Simulation summary

1. Zn6SSe5 (space group Cm), (010) surface, 18.1 Å film: HSE06@PBE VBM depth below vacuum 6.4 eV
2. Ga₂AlAs₃ (space group P3m1, #156), (112̄0)-oriented surface, 6.0 Å thick film: DFT (PBEsol) VBM depth below vacuum 5.2 eV